formula	symmetry	system	theory	remark	maximum power factor divided by relaxation time at 300 K with a Seebeck coefficient magnitude of at least 100 μV/K [×10¹⁰ W/(m K² s)]
Li3RhH4	Cmcm	electrons	r²SCAN with spin–orbit coupling	The undoped crystal's own electrons and holes change the coefficient by 10 μV/K or more up to 10¹⁹ per cm³ at 600 K and up to 10¹⁹ at 900 K, and the second set's often at heavier doping and lower temperature too. Those values hang on the gap, and on giving electrons and holes the same relaxation time. r2SCAN usually makes a gap too narrow. HSE06 gives these bands a gap of 1.00 eV	13